Calculated properties

Sr3N2 (strontium nitride) (R-3) (evaluated at temperature T = 300 K) was studied in r²SCAN, where its phonon thermal conductivity equals 3.2 W m⁻¹ K⁻¹, its isotope-pure lattice thermal conductivity (LTC) equals 3.2 W m⁻¹ K⁻¹, its lattice thermal conductivity κ_L for 100 nm grains equals 2.3 W m⁻¹ K⁻¹, its thermal diffusivity α (lattice only) equals 2.0 mm²/s, its isochoric heat capacity Cv equals 1.58 MJ/(m³ K) and its heat-capacity-weighted relative anharmonic linewidth (% of phonon frequency) equals 3.7.
SrAg(SO4)2 (P-1) (at 300 K) was studied in r²SCAN, where its phonon thermal conductivity equals 1.4 W m⁻¹ K⁻¹, its isotope-pure lattice thermal conductivity (LTC) equals 1.4 W m⁻¹ K⁻¹, its lattice thermal conductivity κ_L for 100 nm grains equals 1.3 W m⁻¹ K⁻¹, its thermal diffusivity α (lattice only) equals 0.63 mm²/s, its isochoric heat capacity Cv equals 2.22 MJ/(m³ K) and its heat-capacity-weighted relative anharmonic linewidth (% of phonon frequency) equals 5.7.
La2O3 (lanthana) (R-3c) (evaluated at temperature T = 300 K) was studied in r²SCAN, where its phonon thermal conductivity equals 5.3 W m⁻¹ K⁻¹, its isotope-pure lattice thermal conductivity (LTC) equals 5.3 W m⁻¹ K⁻¹, its lattice thermal conductivity κ_L for 100 nm grains equals 3.5 W m⁻¹ K⁻¹, its thermal diffusivity α (lattice only) equals 2.6 mm²/s, its isochoric heat capacity Cv equals 2.06 MJ/(m³ K) and its heat-capacity-weighted relative anharmonic linewidth (% of phonon frequency) equals 3.2.
Within r²SCAN+rVV10, BaSeS2 (P-421m) (evaluated at temperature T = 300 K) is found to have a phonon thermal conductivity of 2.2 W m⁻¹ K⁻¹, an isotope-pure lattice thermal conductivity (LTC) of 2.2 W m⁻¹ K⁻¹, a lattice thermal conductivity κ_L for 100 nm grains of 1.4 W m⁻¹ K⁻¹, a thermal diffusivity α (lattice only) of 1.4 mm²/s, an isochoric heat capacity Cv of 1.52 MJ/(m³ K) and a heat-capacity-weighted relative anharmonic linewidth (% of phonon frequency) of 2.6.